DFT results

At the DFT-r2SCAN level, C on O's site next to a vacancy of O in monoclinic HfO2 (space group P21/c) (on the O site with 4 Hf neighbours at a mean 2.20 Å and the O site with 3 Hf neighbours at a mean 2.08 Å, net spin 0 μB at charge +2 and 1 μB at charge +1, in a metastable form at charge +2) (remark: one charge is never the lowest (negative U); a lower electronic state was found; the carrier changes its orbital on the way; the host also self-traps holes; such barriers missed their lab check, and real ones can be far lower) shows a classical activation energy for hole capture at charge +1, from the CC diagram of 0.02 eV.